Calculated properties

At the r²SCAN+U level, FeLiO2 (C2/m, monoclinic) shows a volume of 9 Å³/atom.
According to r²SCAN+rVV10, Ca4Tl2O5 (P-3m1, trigonal) has a net moment of 0.0 μB/atom.